DFT results

LDA predicts that wurtzite AlN with Ga on 4.17% of the cation sites and Gd on 4.17% of the cation sites (stress-free, one quasi-random Al44Ga2Gd2N48 cell, single domain) (remark: not checked against measurements) has a piezoelectric constant e33 of 1.64 C/m², a piezoelectric constant e31 of -0.65 C/m², a piezoelectric constant e15 of -0.39 C/m² and a piezoelectric constant e31,f of a clamped film of -1.20 C/m². PBE0-D3(BJ)/SMD//B3LYP-D4 with 12 explicit outer waters predicts that the ionization of the monoanion [Cd(C2H5O7P2)(H2O)4]⁻ to the dianion [Cd(C2H4O7P2)(H2O)4]²⁻ and H⁺ in aqueous media (ligand, in any protonation state: 1-hydroxyethane-1,1-diphosphonate) (remark: the same calculation in ωB97M-V/SMD missed its lab check; the method's mean absolute error on like measurements is 2.2 log units) has a pKa at 25 °C of 8.0. DD-PBE0 on HSE06 geometries gives Li on Ga's site next to a vacancy of O in β-Ga2O3 [C2/m] (charge +2, spin 1, on the Ga site with 4 O at a mean 1.84 Å and the O site with 3 Ga at a mean 1.91 Å, about Cs symmetry, nucleus: Ga with 4 O at 1.83 to 1.89 Å, 1.89 Å from the atom with the most spin, mean of 2 alike) (remark: the isotropic part lacks core polarization) an isotropic ⁶⁹Ga hyperfine coupling a of -36.3 MHz and an axial ⁶⁹Ga hyperfine coupling b (A∥ = a + 2b) of 0.61 MHz. HSE06 gives a nitrogen dopant on a phosphorus site adjacent to a gallium vacancy defect (N_P–v_Ga) in zinc-blende GaP [F-43m] (charge -1, spin 1, about C3v symmetry, nucleus: Ga with 4 P at 2.36 to 2.37 Å, 4.64 Å from the atom with the most spin, mean of 3 alike) a net spin on the atom (in its Voronoi cell) of -0.001 electrons, a net s spin on the atom (in its PAW sphere) of -0.001 electrons, a net p spin on the atom (in its PAW sphere) of -0.002 electrons and a net d spin on the atom (in its PAW sphere) of 0.001 electrons. HSE06 predicts that a scandium dopant on an yttrium site (Sc_Y) in cubic Y2O3 (charge-state-specific ground-state geometry) (remark: not checked against measurements) has a relaxation volume (charge 0) of -7.8 Å³, a slope of the formation energy with tensile biaxial strain in the (001) plane (charge 0) of 74 meV/%, a slope of the formation energy with tensile strain under uniaxial stress along [110] (charge 0, minimum over orientations) of 21 meV/% and a slope of the formation energy with tensile strain under uniaxial stress along [110] (charge 0, maximum over orientations) of 38 meV/%. ωB97M-V//ωB97X-D3(BJ) gives gaseous Mg(tBu)2 (name: bis(tert-butyl)magnesium) a change in the cation's energy on relaxing from the neutral's geometry of -0.43 eV. rev-vdW-DF2 gives HCOOH(ads) → HCOO(ads) + H(ads) on Me-amd-precovered (2.4 nm⁻²) Ru(10-15) (1.69 nm² cell, Me-amd: N,N'-dimethylacetamidinate) a O-H distance in the transition state (breaking bond) of 1.34 Å, a magnitude of the transition state's imaginary frequency (rigid slab) of 1229 cm-1, a net Bader charge on the adsorbate in the transition state of -0.43 e and a zero-point correction to the forward barrier of -0.19 eV. rev-vdW-DF2 gives the band of the Ge-O stretch of OH bonded to Ge (one mode per cell) at the reacting site before the step Ge-O-H* + HfCl4 → Ge-O-HfCl3* + HCl (earlier: GeCl4 binds at O-H and loses Cl as HCl, then H2O replaces the grafted group's Cl with OH, releasing HCl (three times)) on low-cristobalite SiO2(101) (single-silanol coverage: 4.9 nm⁻²) (cell covering 1.6 square nanometres) (remark: such values missed their lab check in r2SCAN+rVV10) a harmonic wavenumber of 695 cm-1. HSE06 ΔSCF on r2SCAN+rVV10 geometries gives an F atom (in F3S; bonded to S; F-S 1.67 Å) of reacted SF6 (split into F3S (on N), F (on N) and 2 × F (on Ga)) on bare GaN(10-10) (coverage 1.01 per nm²) (remark: not checked against measurements; other products may be lower) a core-level F 1s binding-energy shift (relative to F bonded to S in gaseous SF6) of -5.24 eV. dielectric-dependent r2SCAN hybrid on r2SCAN geometries gives bismuth on the arsenic sublattice at the As-core 30° Shockley partial dislocation in cubic GaAs [F-43m] (Burgers vector 1/6⟨112⟩, line along ⟨110⟩, glide plane (111), core structure: glide set, with its core atoms paired along the line, one defect per 16.0 Å of line) (remark: the same calculation in r2SCAN missed its lab check in Si) a binding energy to the dislocation (positive if they attract, charge 0) of 0.38 eV. HISS gives a Si dangling bond (backed by two Si and one Ge, a centre of the Pb family) near the interface of SiO2 on Si0.5Ge0.5(001) strained to Si (0.9 Å into the Si0.5Ge0.5 from interface 1, total charge 0, reaction: Si-H + HF → Si-F + H2) (remark: one path at one site in one model; the products have a lower arrangement; not checked against measurements) an energy of the final state relative to the neutral passivated site alone and HF in the gas of -0.58 eV. optB88-vdW on rev-vdW-DF2 geometries gives an ordered monolayer of the thiol C4H10S (R-SH → RS* + H*, R = butyl, H* on a surface anion) on clean (10-10) facet of AlN (areal density 4.32 nm⁻², 2-molecule supercell) (remark: this kind of calculation missed its lab check; such changes were mostly too negative) a change in work function on coating (the step in the vacuum level, with no band bending) of -0.35 eV. transition-state theory on r2SCAN+rVV10 gives a single Ti adatom on 1.5% biaxially tensile-strained Ta(110) (remark: not checked against measurements; functionals disagree on its spin) a rate per path of hopping in the easiest direction (25 °C) of 2.5e+08 s⁻¹, a rate per path of hopping in the easiest direction (100 °C) of 1.5e+09 s⁻¹, a rate per path of hopping in the easiest direction (250 °C) of 1.2e+10 s⁻¹ and a rate per path of hopping in the easiest direction (400 °C) of 3.9e+10 s⁻¹. r2SCAN-D4/SMD//B3LYP-D4 gives the wet-etch step in which aqueous NH2O⁻ breaks the Ge-Si bond of the SiGe cluster model Ge(OH)3-SiH3 (1 M etchant, 3 more waters treated explicitly, associative channel) (remark: this method missed its lab check) a Gibbs energy of the product complex relative to the separated reactants (25 °C) of -33.0 kJ/mol. DD-r2SCAN gives an osmium dopant on a titanium site (Os_Ti) in rutile (TiO2) (overall spin moment 0 μB when the defect charge is +4, 1 μB when it is +3) (remark: an unsure charge correction; depends on the cell's size) a transition level above valence band (+4/+3) of 0.75 eV and a transition level below conduction band (+4/+3) of 2.73 eV. rev-vdW-DF2 on r2SCAN+rVV10 geometries predicts that the reaction Zr-O + H2S → Zr-SH + H-O of one molecule with one Zr-O bond in vitreous ZrO2 (one site picked for a low TS, d(Zr–O) = 2.23 Å, CN(attacked Zr) = 6 O, CN(leaving O) = 4 Zr, ∠Zr–O–Zr = 96°, 100°, 121° to the bond) (remark: barely checked against measurements; a learned potential made the glass; other bonds change too; probably about 0.2 eV too low, to judge by coupled cluster on molecules; the search is unsure in glasses with a metal; the attacked bond doesn't fully break) has a transition-state energy (relative to the free gas and the empty glass) of 1.06 eV.